crystal & symmetry & case & functional & result & observed \\
\hline
orthorhombic GaAlPAs & Pmm2 & +2.25% biaxial strain in (100), no Poisson relaxation & TASK & calculated band gap 1.88 eV & - \\
BaAg2Si & P63/mmc & - & HSEsol & density of states within about 0.2 eV of the Fermi level 0.295 states/eV per atom & - \\
monoclinic Cd2SnGeP2Sb2 & C2 & same cell size and shape as Cd2SnGeP2As2 & LMBJ & calculated smallest direct gap 0.760 eV & - \\
rhombohedral BaZrN2 & R-3m & - & DFT (r2SCAN) & lowest optical phonon at the zone centre (negative if imaginary) -97.62 cm⁻¹ & - \\
hexagonal ScF3 & P6_3/mmc & same cell size and shape as YF3 & hybrid DFT (HSE06) & calculated smallest direct gap 6.376 eV; hole mass (harmonic mean over directions) 2.666 m_e & - \\
tetragonal BaZnSb2 & P4/nmm & - & r²SCAN+SOC & volume 30.4 Å³ per atom & - \\
hexagonal Ga2Se3 & P6_1 & same cell size and shape as Ga2S3 & hybrid DFT (HSE06) & calculated smallest direct gap 2.092 eV & unstrained Ga2Se3 (α, sphalerite, F-43m): smallest direct gap 2.1 eV \\
B8 MgTe & - & uniaxial [1-100] strain of +1% & HLE17 & mean electron mass 0.31 electron masses & - \\